Computed values

SnSr<sub>2</sub>O<sub>3</sub>F<sub>2</sub> [P4/nmm, tetragonal] was studied in DFT (PBEsol), where its lowest optical-branch frequency at the BZ center (negative for an imaginary mode) equals 25.90 cm^-1, its mean electronic dielectric constant ε<sub>∞</sub> equals 3.354, its n<sub>avg</sub> (long-wavelength limit, mean over directions) equals 1.831 and its optical birefringence (extraordinary minus ordinary) equals -0.080. Within r2SCAN meta-GGA, TlGaOs [I4mm, tetragonal] is found to have a crystal density of 14.36 g/cm^3, an average nearest-neighbor distance ⟨d<sub>NN</sub>⟩ of 2.648 Å and a unit-cell parameter a of 3.306 Å. TiZrBa<sub>2</sub>O<sub>6</sub> [Fm-3m, cubic] was studied in r²SCAN0+SOC, where its computed minimum direct band gap equals 4.928 eV. Within PBEsol+D3, Mg2ZnSTe2 [Imm2] is found to have a formation energy per atom of -0.79 eV atom⁻¹. HgRb<sub>2</sub>Se [Fm-3m, cubic] was studied in HSE06 hybrid DFT, where its formation energy per atom equals -0.81 eV atom⁻¹. RhHf<sub>2</sub> [I4/mcm, tetragonal] was studied in r2SCAN meta-GGA, where its crystal density equals 13.09 g/cm^3, its average nearest-neighbor distance ⟨d<sub>NN</sub>⟩ equals 2.768 Å, its unit-cell parameter a equals 6.417 Å, its cell length c equals 5.665 Å and its ⟨d⟩ from the Rh site to its 10 NNs equals 2.781 Å. Within HSE06 hybrid DFT, Pb4SSeTe2 [R3m] (remark: without LO-TO splitting) is found to have a highest optical phonon frequency at Γ of 253 cm^-1. Ir<sub>3</sub>Fe [P6<sub>3</sub>/mmc, hexagonal] was studied in SCAN (remark: not the ground state), where its D(E) averaged from about 0.4 eV below to about 0.4 eV above E<sub>F</sub> equals 0.894 states/eV per atom, its electron spin polarization in an energy window around E<sub>F</sub> equals 42.89 % and its largest local magnetic moment (spin contribution) equals 3.143 μB. Within PET-OMat-S (machine-learned potential), Ba2InAl3 [Cm] (remark: without LO-TO splitting) is found to have a highest optical phonon frequency at Γ of 246 cm^-1. Within PET-MAD-S 1.6 (machine-learned potential), vacancy-ordered double perovskite Cs2HfBr6 [Fm-3m] is found to have a cell volume per atom of 36.1 Å^3/atom. AgSr<sub>2</sub>Sb [R-3m, rhombohedral] was studied in DFT-LDA, where its formation energy per atom equals -0.78 eV atom⁻¹. Within r2SCAN meta-GGA, Ga2Al3As5 [Cm] (-2.4% uniaxial strain along [100], other dimensions held) (remark: without LO-TO splitting) is found to have a highest optical phonon frequency at Γ of 383 cm^-1.